We ran LAK on r2SCAN geometries on an O atom (neighbours Zn at 1.94 Å (which has 4 O), In at 2.16 Å (6 O), In at 2.21 Å (4 O), In at 2.22 Å (5 O); 2.89 Å from the defect) at an O vacancy holding two H (charge +1; as H2; the missing O was bonded to 2 In and 2 Zn; nearest metals In at 2.1 Å, Zn at 2.3 Å, In at 2.6 Å, Zn at 3.0 Å and Ga at 3.4 Å) in amorphous In-Ga-Zn oxide (In:Ga:Zn = 1:1:2) (remark: a learned potential made the glass; it may ionize in a larger cell; this form is never the stable one in HSE06) and found that its site-projected s spin magnetisation (PAW sphere) is 0.010 electrons and its atomic p spin population (PAW sphere) is 0.050 electrons.
When an In atom (neighbours O at 2.05, 2.10, 2.11, 2.18 and 2.38 Å; nearest metal In at 3.10 Å; 3.86 Å from the defect) at an O vacancy (charge +1; the missing O was bonded to 2 In and 1 Ga; nearest metals In at 1.8 Å, In at 2.1 Å, Ga at 2.3 Å, In at 3.0 Å and Ga at 3.4 Å) in In-Ga-Zn oxide (amorphous, 3:2:1 metal atomic ratio) is calculated with LAK on r2SCAN geometries (remark: a learned potential made the glass; it may ionize in a larger cell; this form is never the stable one in HSE06), the site-projected s spin magnetisation (PAW sphere) is 0.002 electrons, the atomic p spin population (PAW sphere) is 0.000 electrons and the spin-up minus spin-down d occupation in the atom's PAW sphere is 0.000 electrons.
When a Ga atom (neighbours O at 1.82, 1.86 and 1.95 Å; nearest metal Ga at 2.79 Å; 1.83 Å from the defect) with the most spin in its sphere at an O vacancy (charge +1; the missing O was bonded to 3 Ga; nearest metals Ga at 1.8 Å, Ga at 2.2 Å, Ga at 2.2 Å, Ga at 2.7 Å and Ga at 3.4 Å) in amorphous In-Ga oxide (In:Ga = 1:5) is calculated with r2SCAN (remark: a learned potential made the glass; this form is never the stable one in HSE06), the site-projected s spin magnetisation (PAW sphere) is 0.160 electrons, the atomic p spin population (PAW sphere) is 0.119 electrons and the spin-up minus spin-down d occupation in the atom's PAW sphere is 0.000 electrons.
When an In atom (neighbours O at 2.10, 2.11, 2.21, 2.25 and 2.35 Å; nearest metal Zn at 3.09 Å; 2.03 Å from the defect) at an O vacancy holding one H (charge 0; as H on metal; the missing O was bonded to 3 In; nearest metals In at 2.0 Å, In at 2.0 Å, In at 2.7 Å, In at 3.4 Å and In at 3.5 Å) in non-crystalline In-Zn oxide of metal composition In:Zn = 2:1 is calculated with LAK on r2SCAN geometries (remark: a learned potential made the glass; it may ionize in a larger cell; this form is never the stable one in HSE06), the site-projected s spin magnetisation (PAW sphere) is 0.023 electrons, the atomic p spin population (PAW sphere) is 0.021 electrons and the spin-up minus spin-down d occupation in the atom's PAW sphere is 0.007 electrons.
When an O atom (neighbours Zn at 1.91 Å (which has 3 O), Zn at 1.93 Å (4 O), Zn at 2.07 Å (4 O), In at 2.24 Å (5 O); 2.67 Å from the defect) at an O vacancy (charge +1; the missing O was bonded to 2 In, 1 Ga and 1 Zn; nearest metals Ga at 1.9 Å, Zn at 2.0 Å, In at 2.2 Å, In at 2.3 Å and In at 3.7 Å) in InGaZnO4 quenched into the amorphous state at 270 K ps⁻¹ is calculated with HSE06 on r2SCAN geometries (remark: a learned potential made the glass; it may ionize in a larger cell; this form is never the stable one in HSE06), the site-projected s spin magnetisation (PAW sphere) is 0.008 electrons and the atomic p spin population (PAW sphere) is 0.023 electrons.
When an H atom (neighbours Zn at 1.76 Å (which has 4 O); nearest O at 2.22 and 2.44 Å) with the most spin in its sphere at interstitial H (charge 0; as H on metal; nearest metals Zn at 1.8 Å, Ga at 2.6 Å, Ga at 2.7 Å, Ga at 2.8 Å and Ga at 2.9 Å) in amorphous Ga-Zn oxide (Ga:Zn = 1:1) is calculated with HSE06 on r2SCAN geometries (remark: a learned potential made the glass; this form is never the stable one in HSE06), the site-projected s spin magnetisation (PAW sphere) is 0.299 electrons.
When an In atom (neighbours O at 2.02, 2.14, 2.15, 2.20 and 2.20 Å; nearest metal Zn at 2.85 Å; 2.49 Å from the defect) at an O vacancy (charge +1; the missing O was bonded to 1 In, 1 Ga and 2 Zn; nearest metals Ga at 1.8 Å, Zn at 2.2 Å, Zn at 2.3 Å, In at 2.5 Å and Zn at 3.5 Å) in In-Ga-Zn oxide (amorphous, 2:1:3 metal atomic ratio) is calculated with r2SCAN (remark: a learned potential made the glass; this form is never the stable one in HSE06), the site-projected s spin magnetisation (PAW sphere) is 0.002 electrons, the atomic p spin population (PAW sphere) is 0.002 electrons and the spin-up minus spin-down d occupation in the atom's PAW sphere is 0.003 electrons.
We ran HSE06 on r2SCAN geometries on a Ga atom (neighbours O at 1.80, 1.85, 1.91 and 1.93 Å; nearest metal In at 3.02 Å; 1.91 Å from the defect) at an O vacancy (charge +1; the missing O was bonded to 1 In, 1 Ga and 2 Zn; nearest metals Ga at 1.9 Å, In at 2.0 Å, Zn at 2.0 Å, Zn at 2.8 Å and Zn at 2.9 Å) in In-Ga-Zn oxide (amorphous, 5:1:6 metal atomic ratio) (remark: a learned potential made the glass; it may ionize in a larger cell; this form is never the stable one in HSE06) and found that its site-projected s spin magnetisation (PAW sphere) is 0.007 electrons, its atomic p spin population (PAW sphere) is 0.016 electrons and its spin-up minus spin-down d occupation in the atom's PAW sphere is 0.010 electrons.
When an O atom (neighbours Ga at 1.84 Å (which has 3 O), Ga at 1.85 Å (4 O), Zn at 1.96 Å (4 O); 3.06 Å from the defect) at an O vacancy (charge +1; the missing O was bonded to 2 Ga and 2 Zn; nearest metals Ga at 1.9 Å, Zn at 2.4 Å, Zn at 2.4 Å, Ga at 2.7 Å and Ga at 3.5 Å) in In-Ga-Zn oxide (amorphous, 1:3:6 metal atomic ratio) is calculated with HSE06 on r2SCAN geometries (remark: a learned potential made the glass; this form is never the stable one in HSE06), the site-projected s spin magnetisation (PAW sphere) is 0.005 electrons and the atomic p spin population (PAW sphere) is 0.067 electrons.
When a Zn atom (neighbours O at 1.91, 1.93, 2.02 and 2.04 Å; nearest metal Ga at 3.05 Å; 4.2 Å from the defect) at an O vacancy holding one H (charge 0; as H on metal; the missing O was bonded to 3 Ga; nearest metals Ga at 1.5 Å, Ga at 2.0 Å, Ga at 2.7 Å, Zn at 2.8 Å and Zn at 3.4 Å) in non-crystalline Ga-Zn oxide of metal composition Ga:Zn = 2:1 is calculated with HSE06 on r2SCAN geometries (remark: a learned potential made the glass; this form is never the stable one in HSE06), the site-projected s spin magnetisation (PAW sphere) is 0.004 electrons, the atomic p spin population (PAW sphere) is 0.002 electrons and the spin-up minus spin-down d occupation in the atom's PAW sphere is 0.001 electrons.
When an O atom (neighbours Ga at 1.86 Å (which has 3 O), Ga at 1.97 Å (5 O), In at 2.13 Å (5 O); 2.78 Å from the defect) at an O vacancy (charge +1; the missing O was bonded to 2 Ga and 1 Zn; nearest metals Zn at 1.8 Å, Ga at 1.8 Å, Ga at 2.9 Å, Ga at 3.2 Å and Ga at 3.2 Å) in In-Ga-Zn oxide (amorphous, 1:2:1 metal atomic ratio) is calculated with LAK on r2SCAN geometries (remark: a learned potential made the glass; this form is never the stable one in HSE06), the site-projected s spin magnetisation (PAW sphere) is 0.004 electrons and the atomic p spin population (PAW sphere) is 0.043 electrons.
When a Ga atom (neighbours O at 1.83, 1.85, 1.87 and 1.94 Å; nearest metal Zn at 2.78 Å; 4.77 Å from the defect) at an O vacancy (charge +1; the missing O was bonded to 1 Ga and 2 Zn; nearest metals Zn at 1.6 Å, Ga at 2.0 Å, Zn at 2.2 Å, Ga at 3.2 Å and In at 3.6 Å) in amorphous In-Ga-Zn oxide (In:Ga:Zn = 1:4:1) is calculated with r2SCAN (remark: a learned potential made the glass; this form is never the stable one in HSE06), the site-projected s spin magnetisation (PAW sphere) is 0.002 electrons, the atomic p spin population (PAW sphere) is 0.003 electrons and the spin-up minus spin-down d occupation in the atom's PAW sphere is 0.001 electrons.
When a Zn atom (neighbours O at 1.94, 1.95, 1.97 and 1.99 Å; nearest metal Ga at 2.83 Å; 2.58 Å from the defect) at interstitial H (charge 0; as H on metal; nearest metals Zn at 1.8 Å, Zn at 1.8 Å, Zn at 2.0 Å, Zn at 2.6 Å and Ga at 2.8 Å) in non-crystalline Ga-Zn oxide of metal composition Ga:Zn = 1:2 is calculated with r2SCAN (remark: a learned potential made the glass; the structure isn't a minimum in HSE06; this form is never the stable one in HSE06), the site-projected s spin magnetisation (PAW sphere) is -0.002 electrons, the atomic p spin population (PAW sphere) is -0.002 electrons and the spin-up minus spin-down d occupation in the atom's PAW sphere is 0.002 electrons.
When an O atom (neighbours Ga at 1.89 Å (which has 5 O), In at 2.11 Å (4 O), In at 2.23 Å (6 O); 2.55 Å from the defect) at an O vacancy (charge +1; the missing O was bonded to 4 In; nearest metals In at 2.1 Å, In at 2.1 Å, In at 2.4 Å, In at 2.4 Å and Ga at 3.8 Å) in non-crystalline In-Ga oxide of metal composition In:Ga = 2:1 is calculated with LAK on r2SCAN geometries (remark: a learned potential made the glass; it may ionize in a larger cell), the site-projected s spin magnetisation (PAW sphere) is 0.007 electrons and the atomic p spin population (PAW sphere) is 0.058 electrons.
We ran r2SCAN on a Zn atom (neighbours O at 1.91, 1.99, 2.19, 2.22 and 2.39 Å; H at 2.02 Å; nearest metal Ga at 2.83 Å; 2.02 Å from the defect) at interstitial H (charge 0; as H on metal; nearest metals Zn at 1.7 Å, Zn at 2.0 Å, Zn at 3.0 Å, Zn at 3.2 Å and In at 3.3 Å) in In-Ga-Zn oxide (amorphous, 1:1:4 metal atomic ratio) (remark: a learned potential made the glass; the structure isn't a minimum in HSE06; this form is never the stable one in HSE06) and found that its site-projected s spin magnetisation (PAW sphere) is -0.007 electrons, its atomic p spin population (PAW sphere) is 0.000 electrons and its spin-up minus spin-down d occupation in the atom's PAW sphere is 0.033 electrons.
When a Ga atom (neighbours O at 1.87, 1.88, 1.90 and 1.90 Å; nearest metal Zn at 2.89 Å; 4.84 Å from the defect) at an O vacancy holding one H (charge 0; as H on metal; the missing O was bonded to 3 Ga; nearest metals Ga at 1.9 Å, Ga at 1.9 Å, Ga at 2.0 Å, Ga at 3.3 Å and Ga at 3.3 Å) in In-Ga-Zn oxide (amorphous, 1:3:2 metal atomic ratio) is calculated with LAK on r2SCAN geometries (remark: a learned potential made the glass; it may ionize in a larger cell; this form is never the stable one in HSE06), the site-projected s spin magnetisation (PAW sphere) is 0.006 electrons, the atomic p spin population (PAW sphere) is 0.005 electrons and the spin-up minus spin-down d occupation in the atom's PAW sphere is 0.002 electrons.
We ran LAK on r2SCAN geometries on an In atom (neighbours O at 2.09, 2.10, 2.13, 2.26 and 2.27 Å; nearest metal In at 3.23 Å; 2.27 Å from the defect) at an O vacancy (charge +1; the missing O was bonded to 3 In; nearest metals In at 2.0 Å, In at 2.2 Å, In at 2.3 Å, In at 3.1 Å and In at 3.6 Å) in In-Ga-Zn oxide (amorphous, 10:1:1 metal atomic ratio) (remark: a learned potential made the glass; it may ionize in a larger cell; this form is never the stable one in HSE06) and found that its site-projected s spin magnetisation (PAW sphere) is 0.009 electrons, its atomic p spin population (PAW sphere) is 0.008 electrons and its spin-up minus spin-down d occupation in the atom's PAW sphere is 0.004 electrons.
We ran HSE06 on r2SCAN geometries on an O atom (neighbours Ga at 1.90 Å (which has 4 O), In at 2.11 Å (4 O), In at 2.17 Å (5 O); 2.44 Å from the defect) at an O vacancy (charge +1; the missing O was bonded to 3 In and 1 Zn; nearest metals In at 2.1 Å, Zn at 2.2 Å, In at 2.3 Å, In at 2.5 Å and Ga at 3.3 Å) in In-Ga-Zn oxide (amorphous, 2:1:1 metal atomic ratio) (remark: a learned potential made the glass; it may ionize in a larger cell; this form is never the stable one in HSE06) and found that its site-projected s spin magnetisation (PAW sphere) is 0.012 electrons and its atomic p spin population (PAW sphere) is 0.020 electrons.
We ran r2SCAN on a Ga atom (neighbours O at 1.80, 1.86 and 1.89 Å; nearest metal Ga at 2.92 Å; 1.84 Å from the defect) with the most spin in its sphere at an O vacancy (charge +1; the missing O was bonded to 1 In and 3 Ga; nearest metals Ga at 1.8 Å, Ga at 1.8 Å, Ga at 2.3 Å, In at 2.8 Å and Ga at 3.1 Å) in non-crystalline In-Ga oxide of metal composition In:Ga = 1:2 (remark: a learned potential made the glass; this form is never the stable one in HSE06) and found that its site-projected s spin magnetisation (PAW sphere) is 0.110 electrons, its atomic p spin population (PAW sphere) is 0.112 electrons and its spin-up minus spin-down d occupation in the atom's PAW sphere is 0.007 electrons.
We ran HSE06 on r2SCAN geometries on a Ga atom (neighbours O at 1.82, 1.83, 1.86 and 1.89 Å; nearest metal Ga at 2.96 Å; 2.49 Å from the defect) at interstitial H (charge 0; as H on metal; nearest metals Ga at 1.8 Å, Ga at 2.5 Å, Ga at 2.5 Å, Ga at 2.8 Å and Ga at 3.0 Å) in Ga2O3 in the amorphous phase (remark: a learned potential made the glass; this form is never the stable one in HSE06) and found that its site-projected s spin magnetisation (PAW sphere) is -0.004 electrons, its atomic p spin population (PAW sphere) is -0.006 electrons and its spin-up minus spin-down d occupation in the atom's PAW sphere is 0.000 electrons.
When an In atom (neighbours O at 2.06, 2.23, 2.23, 2.25, 2.26 and 2.38 Å; nearest metal Zn at 3.00 Å; 2.68 Å from the defect) at interstitial H (charge 0; as H on metal; nearest metals Zn at 1.7 Å, Zn at 1.8 Å, In at 2.3 Å, In at 2.7 Å and Zn at 3.5 Å) in non-crystalline In-Zn oxide of metal composition In:Zn = 1:2 is calculated with HSE06 on r2SCAN geometries (remark: a learned potential made the glass; this form is never the stable one in HSE06), the site-projected s spin magnetisation (PAW sphere) is -0.002 electrons, the atomic p spin population (PAW sphere) is -0.002 electrons and the spin-up minus spin-down d occupation in the atom's PAW sphere is -0.001 electrons.
We ran HSE06 on r2SCAN geometries on a Ga atom (neighbours O at 1.82, 1.83, 1.87 and 1.88 Å; nearest metal Ga at 2.97 Å; 4.37 Å from the defect) at an O vacancy (charge +1; the missing O was bonded to 3 Ga; nearest metals Ga at 1.8 Å, Ga at 1.9 Å, Ga at 2.9 Å, Zn at 3.7 Å and Ga at 3.7 Å) in non-crystalline Ga-Zn oxide of metal composition Ga:Zn = 5:1 (remark: a learned potential made the glass; this form is never the stable one in HSE06) and found that its site-projected s spin magnetisation (PAW sphere) is 0.003 electrons, its atomic p spin population (PAW sphere) is 0.003 electrons and its spin-up minus spin-down d occupation in the atom's PAW sphere is 0.001 electrons.
When an O atom (neighbours In at 2.06 Å (which has 6 O), In at 2.09 Å (4 O), In at 2.12 Å (6 O); 3.33 Å from the defect) at an O vacancy holding one H (charge 0; as H on metal; the missing O was bonded to 2 In and 2 Ga; nearest metals In at 1.7 Å, Zn at 1.8 Å, Ga at 2.2 Å, Ga at 3.2 Å and Ga at 3.6 Å) in In-Ga-Zn oxide (amorphous, 2:3:1 metal atomic ratio) is calculated with r2SCAN (remark: a learned potential made the glass; it may ionize in a larger cell; this form is never the stable one in HSE06), the site-projected s spin magnetisation (PAW sphere) is 0.006 electrons and the atomic p spin population (PAW sphere) is 0.051 electrons.
When a Ga atom (neighbours O at 1.80, 1.84, 1.87 and 1.90 Å; nearest metal Zn at 2.69 Å; 2.67 Å from the defect) at an O vacancy holding two H (charge +1; as two H on metals; the missing O was bonded to 2 Ga and 1 Zn; nearest metals Ga at 1.7 Å, Zn at 1.8 Å, Ga at 2.9 Å, Zn at 3.5 Å and Zn at 3.5 Å) in non-crystalline Ga-Zn oxide of metal composition Ga:Zn = 1:5 is calculated with HSE06 on r2SCAN geometries (remark: a learned potential made the glass; this form is never the stable one in HSE06), the site-projected s spin magnetisation (PAW sphere) is -0.002 electrons, the atomic p spin population (PAW sphere) is -0.003 electrons and the spin-up minus spin-down d occupation in the atom's PAW sphere is 0.001 electrons.
When a Zn atom (neighbours O at 1.94, 1.99, 2.07 and 2.21 Å; H at 1.78 Å; nearest metal In at 3.05 Å; 1.78 Å from the defect) at interstitial H (charge 0; as H on metal; nearest metals Zn at 1.7 Å, Zn at 1.8 Å, In at 2.4 Å, Zn at 3.2 Å and In at 3.3 Å) in non-crystalline In-Zn oxide of metal composition In:Zn = 1:1 is calculated with LAK on r2SCAN geometries (remark: a learned potential made the glass; the structure isn't a minimum in HSE06; this form is never the stable one in HSE06), the site-projected s spin magnetisation (PAW sphere) is -0.009 electrons, the atomic p spin population (PAW sphere) is 0.005 electrons and the spin-up minus spin-down d occupation in the atom's PAW sphere is 0.062 electrons.
We ran r2SCAN on an O atom (neighbours In at 2.16 Å (which has 4 O), In at 2.17 Å (5 O), In at 2.23 Å (6 O), In at 2.23 Å (6 O); 3.74 Å from the defect) at an O vacancy (charge +1; the missing O was bonded to 4 In; nearest metals In at 2.0 Å, In at 2.3 Å, In at 2.4 Å, In at 2.6 Å and In at 3.7 Å) in In-Ga-Zn oxide (amorphous, 5:1:3 metal atomic ratio) (remark: a learned potential made the glass; it may ionize in a larger cell; this form is never the stable one in HSE06) and found that its site-projected s spin magnetisation (PAW sphere) is 0.004 electrons and its atomic p spin population (PAW sphere) is 0.042 electrons.
We ran r2SCAN on an In atom (neighbours O at 2.06, 2.11, 2.20, 2.23 and 2.43 Å; nearest metal Ga at 3.08 Å; 2.0 Å from the defect) at an O vacancy (charge +1; the missing O was bonded to 2 In and 1 Ga; nearest metals In at 1.9 Å, In at 2.0 Å, Ga at 2.3 Å, Ga at 3.6 Å and Ga at 3.6 Å) in non-crystalline In-Ga oxide of metal composition In:Ga = 1:1 (remark: a learned potential made the glass; this form is never the stable one in HSE06) and found that its site-projected s spin magnetisation (PAW sphere) is 0.032 electrons, its atomic p spin population (PAW sphere) is 0.031 electrons and its spin-up minus spin-down d occupation in the atom's PAW sphere is 0.008 electrons.
When a Zn atom (neighbours O at 1.91, 1.94, 2.00 and 2.04 Å; nearest metal In at 3.05 Å; 4.03 Å from the defect) at interstitial H (charge 0; as H on metal; nearest metals Zn at 1.9 Å, In at 2.1 Å, In at 2.4 Å, Zn at 2.8 Å and In at 3.3 Å) in amorphous In-Ga-Zn oxide (In:Ga:Zn = 3:1:2) is calculated with LAK on r2SCAN geometries (remark: a learned potential made the glass; the structure isn't a minimum in HSE06; this form is never the stable one in HSE06), the site-projected s spin magnetisation (PAW sphere) is -0.001 electrons, the atomic p spin population (PAW sphere) is 0.003 electrons and the spin-up minus spin-down d occupation in the atom's PAW sphere is 0.013 electrons.
We ran LAK on r2SCAN geometries on a Ga atom (neighbours O at 1.81, 1.83 and 1.89 Å; nearest metal In at 2.97 Å; 1.86 Å from the defect) with the most spin in its sphere at an O vacancy (charge +1; the missing O was bonded to 3 In and 1 Ga; nearest metals Ga at 1.9 Å, In at 2.1 Å, In at 2.4 Å, In at 2.5 Å and In at 3.7 Å) in non-crystalline In-Ga oxide of metal composition In:Ga = 3:1 (remark: a learned potential made the glass; this form is never the stable one in HSE06) and found that its site-projected s spin magnetisation (PAW sphere) is 0.054 electrons, its atomic p spin population (PAW sphere) is 0.074 electrons and its spin-up minus spin-down d occupation in the atom's PAW sphere is 0.012 electrons.
When an O atom (neighbours Zn at 1.98 Å (which has 4 O), In at 2.06 Å (4 O), In at 2.18 Å (6 O), In at 2.20 Å (6 O); 3.22 Å from the defect) at an O vacancy (charge +1; the missing O was bonded to 3 In and 1 Zn; nearest metals Zn at 2.0 Å, In at 2.1 Å, In at 2.5 Å, In at 3.0 Å and Zn at 3.6 Å) in In-Ga-Zn oxide (amorphous, 4:2:3 metal atomic ratio) is calculated with LAK on r2SCAN geometries (remark: a learned potential made the glass; it may ionize in a larger cell; this form is never the stable one in HSE06), the site-projected s spin magnetisation (PAW sphere) is 0.004 electrons and the atomic p spin population (PAW sphere) is 0.036 electrons.